Sc-doped polar orthorhombic HfO2 (Pca2₁) with Sc on 6.25% of cation sites and charge-compensating vacancies on 1.56% of O sites, ε_biax = +1%, (001) film, one Hf30Sc2O63 SQS, monodomain, axes: 1 long, 3 along P (P = 0 in fluorite) | r2SCAN (remark: not checked against measurements) | stress-form piezoelectric constant (e33) -1.47 C/m² | stress-form piezoelectric constant (e31) -2.25 C/m² | stress-form piezoelectric constant (e32) -1.48 C/m² | stress-form piezoelectric constant (e15) -0.41 C/m² | stress-form piezoelectric constant (e24) 0.50 C/m²
regular Si-Si bond near the SiO2/Si0.75Ge0.25(001) interface with Si0.75Ge0.25 strained to Si, 1.6 Å into the Si0.75Ge0.25 from interface 1, total charge 0, reaction: among the atoms of Si-Si + H2O, a step that breaks Si-Si and O-H and forms Si-O, Si-H and Si-O | r2SCAN + harmonic transition-state theory (remark: one path at one site in one model; a more direct path may be much lower; only H's modes are counted, with one too many at the saddle; no tunnelling; not checked against measurements) | factor by which the forward reaction is faster with hydrogen than with deuterium at 125 °C 2.3 | factor by which the forward reaction is faster with hydrogen than with deuterium at 400 °C 1.6 | reverse H/D kinetic isotope effect at 125 °C 0.8 | reverse H/D kinetic isotope effect at 400 °C 0.9
V_O in a-In-Zn-O (In:Zn = 5:1), 174-atom cell, configuration 7, Fermi energy at the conduction band edge, ½O2 reference | HSE06 (relaxed in HSE06) (remark: a learned potential made the glass; not checked against measurements; the highest saddle's energy is only estimated; corrected for the glass's own relaxation) | sum of the lowest formation energy and the long-range migration barrier, charge +2 1.76 eV
aqueous cleavage of the Ge-H bond of GeH(GeH3)2-H (a cluster model of germanium) by two HF, direct mechanism with no adduct intermediate, 3 additional explicit waters, preformed etchant complex at 1 mol/L | ωB97M-V/C-PCM//B3LYP-D4 (remark: this method missed its lab check) | ΔG_RC relative to isolated reactants (T = 25 °C) 53.3 kJ/mol | ΔG_TS relative to the free reactants at 25 °C (Ge–F formed, Ge–H broken, 4 H transferred) 153.7 kJ/mol | free energy of the product complex with respect to the isolated reactants at 25 °C 35.1 kJ/mol
a-InGaZnO (In:Ga:Zn = 4:2:3), In atom (neighbours O at 2.07, 2.09, 2.16 and 2.39 Å; H at 1.82 Å; nearest metal Zn at 3.03 Å; 1.82 Å from the defect) at interstitial H (charge -1; as H on metal; nearest metals In at 1.8 Å, Ga at 2.3 Å, Ga at 2.7 Å, Zn at 2.8 Å and Zn at 3.0 Å) | LAK ΔSCF on r2SCAN geometries (remark: not checked against measurements; a learned potential made the glass; usually not the lowest form at this charge; without the cell's charged background, about 0.2 eV higher per unit of positive charge) | E_B(In 3d) − ⟨E_B(In 3d, defect-free film)⟩ -0.22 eV
zinc-blende InP, defect pair of the hydrogen interstitial and the hydrogen interstitial (H_i–H_i), charge-state-specific ground-state geometry | r2SCAN | P_min (q = 0), lowest principal value of the elastic dipole tensor P_ij (P > 0 for expansion) 1.9 eV | intermediate principal elastic dipole component, charge 0 (sign convention: positive = expansive) 2.7 eV | largest principal value of the elastic dipole tensor in charge state 0 (positive for lattice expansion) 2.7 eV
gaseous CFI2, name: fluorodiiodomethyl radical | ωB97M-V//ωB97X-D3(BJ) | cation energy change on optimisation from the neutral molecule's geometry -0.60 eV | energy change on structural relaxation of the anion after vertical electron attachment -1.29 eV
amorphous In-Ga-O with In:Ga = 3:1, O atom (bonded to 2 In and 1 Ga at 1.85 to 2.14 Å), undefected host, quenched structure no. 1 | LAK on r2SCAN geometries (remark: such values missed their lab check; a learned potential made the glass) | nuclear quadrupole coupling constant C_Q of ¹⁷O 5.63 MHz
electron-induced dipolar dissociation of gaseous AlH(NH2)2 into H⁻ and Al(NH2)2⁺ | PBE0-D3(BJ)//ωB97X-D3(BJ) (remark: not checked against measurements) | reaction threshold energy from thermochemistry at 0 K 9.64 eV
diamond cubic Si [Fd-3m], interstitial Ta, charge +1, spin 1, about C3v symmetry, nucleus: Ta with 10 Si at 2.44 to 2.81 Å, part of the defect and with the most spin | DD-PBE0 on HSE06 geometries (remark: transition-metal guests' couplings missed their lab check; the ground state is unsure; sensitive to the k-mesh; the orbital term is left out, and may be large; the isotropic part lacks core polarization) | A_dip(¹⁸¹Ta) (A∥ = A_iso + 2A_dip) -10.9 MHz
gaseous SiEtF, name: ethylfluorosilicon | r2SCAN-D4//ωB97X-D3(BJ) (remark: this method's mean absolute error is over its lab check's limit) | adiabatic electron affinity (EA_a) 0.67 eV
gaseous Ga(allyl)2, name: bis(allyl)gallium | binary-encounter-Bethe (BEB) theory on Hartree-Fock orbitals with an ωB97M-V threshold (remark: not checked against measurements) | total electron ionization (EI) cross-section maximum 18.3 Å² | electron energy at the ionization cross section maximum 71 eV
amorphous In-Zn-O with In:Zn = 1:5, 78 O atoms, undefected host, quenched structure no. 2 | HSE06 on r2SCAN geometries (remark: such values missed their lab check; a learned potential made the glass) | average absolute nuclear quadrupole coupling constant C_Q of ¹⁷O across all sites 2.41 MHz | mean absolute value of C_Q (e²qQ/h) for ¹⁷O at the 73 sites bound to 4 metal centres 2.40 MHz | mean absolute value of C_Q (e²qQ/h) for ¹⁷O at the 4 sites bound to 5 metal centres 2.07 MHz
amorphous SiC:H with a hydrogen content of 42 at.% (simulation cell Si40C44H60), reaction Si-Si + NH3 → Si-NH2 + H-Si of one molecule with one Si-Si bond, one scissile bond of 2.47 Å chosen for a low-energy transition state, 3 C and 1 Si around the attacked Si, 3 C and 1 Si around the leaving Si at 101°, 110° and 119° to the scissile bond | PBE0-D3(BJ) on r2SCAN+rVV10 geometries (remark: the glass is a bond-switching model) | theoretical zone-centre energy gap of the cell prior to the molecule's arrival 4.67 eV | theoretical supercell band gap at Γ with the unreacted molecule nearby 4.54 eV | theoretical zone-centre energy gap of the cell at the reaction's saddle point 3.46 eV | theoretical supercell band gap at Γ in the product state 4.78 eV
bare Co(0001), Cl atom (in C3H7ClSi; bonded to Si, and to Co of the surface) of reacted Si(nPr)Cl3 (split into C3H7ClSi (on Co) and 2 × Cl (on Co)), coverage 1.19 per nm² | PBEsol ΔSCF on r2SCAN+rVV10 geometries (remark: not checked against measurements; other products may be lower) | core-level Cl 2p3/2 binding-energy shift (relative to Cl bonded to Si in gaseous Si(nPr)Cl3, after adding the adsorbate-free surface's work function) -2.24 eV
bare (0001) surface of α-Al2O3, F atom (bonded to Al of the surface; one of 2 alike) of reacted SiF2 (split into Si (on O) and 2 × F (on Al)), adsorbate coverage of 0.73 per nm² | PBEsol ΔSCF on r2SCAN+rVV10 geometries (remark: its lab check passed, but had no case like this; other products may be lower) | F 1s core-level binding energy (CLBE, from the surface's pre-adsorption vacuum level, aligned to one measured peak) 688.99 eV
CH3CHCH2(ad) → CH3CHCH(ad) + H(ad) on β-Mo2N(001) (Mo/N-terminated) | harmonic transition-state theory on optB88-vdW//rev-vdW-DF2 (remark: the same calculation in rev-vdW-DF2 missed its lab check on barriers) | log10 of the rate constant of the forward reaction in s⁻¹ at 200 °C 8.5 | log10 of the rate constant of the forward reaction in s⁻¹ at 300 °C 9.3 | log10 of the rate constant of the forward reaction in s⁻¹ at 400 °C 9.8 | log10 of the reverse rate constant in s⁻¹ at 300 °C, per site at unit coverages 7.3 | log10 of the reactive sticking coefficient at 300 °C 0.0
W adatom on Cu(110) | transition-state theory on r2SCAN+rVV10 (remark: this method missed its lab check on barriers; the adatom is metastable, as it's lower once it enters or rearranges the surface; functionals disagree on its spin; the prefactor is assumed, and may be tenfold off) | single-path hopping rate in the most favorable direction at 25 °C 6e+10 s⁻¹ | single-path hopping rate in the most favorable direction at 100 °C 1.3e+11 s⁻¹
gaseous AsH2(NCO), name: (isocyanato)arsine | binary-encounter-Bethe (BEB) theory on Hartree-Fock orbitals with an ωB97M-V threshold (remark: not checked against measurements) | rate coefficient for ionization by electron impact (Maxwell–Boltzmann distribution, k_BT_e = 2 eV) 1.7e-16 m³/s | rate coefficient for ionization by electron impact (Maxwell–Boltzmann distribution, k_BT_e = 3 eV) 1.5e-15 m³/s | rate coefficient for ionization by electron impact (Maxwell–Boltzmann distribution, k_BT_e = 5 eV) 9.9e-15 m³/s | rate coefficient for ionization by electron impact (Maxwell–Boltzmann distribution, k_BT_e = 10 eV) 5.3e-14 m³/s
gas-phase dissociative ionization e⁻ + P(vinyl) → P⁺ + C2H3 + 2 e⁻ | CCSD(T)//ωB97X-D3(BJ) (remark: not checked against measurements) | reaction threshold energy from thermochemistry at 0 K 14.02 eV
dissociation of adsorbed CH2CO into adsorbed CH2C and O on Ir(111) | rev-vdW-DF2 (remark: this method missed its lab check) | forward barrier E_a,fwd, referenced to the adsorbed reactant 1.32 eV | transition-state energy referenced to the vapor-phase reactant -0.52 eV
gaseous InMe(OH)2, name: dihydroxo(methyl)indium | ωB97M-V//ωB97X-D3(BJ) | In(5p) character of the attached electron's orbital at the anion's equilibrium geometry 32 % | In(5s) character of the attached electron's orbital at the anion's equilibrium geometry 29 % | O(2p) character of the attached electron's orbital at the anion's equilibrium geometry 13 % | C(2p) character of the attached electron's orbital at the anion's equilibrium geometry 9 % | residual weight of the relaxed anion's extra-electron orbital after projecting out the occupied free-atom shells 11 % | rms radius of the added electron's orbital at the anion equilibrium geometry 2.2 angstrom
replacement of H2O in [SiF4(H2O)2] by F⁻ to form [SiF5(H2O)]⁻ in aqueous solution | PBE0-D3(BJ)/SMD//B3LYP-D4 with 12 explicit outer waters (remark: the same calculation in ωB97M-V/SMD missed its lab check; the method's mean absolute error on like measurements is 2.2 log units) | log10 of the association constant at 25 °C 4.3
gas-phase dissociative electron attachment e⁻ + AlH(NEt2) → AlH + NEt2⁻ | PBE0-D3(BJ)//ωB97X-D3(BJ) (remark: not checked against measurements) | reaction threshold energy from thermochemistry at 0 K 1.89 eV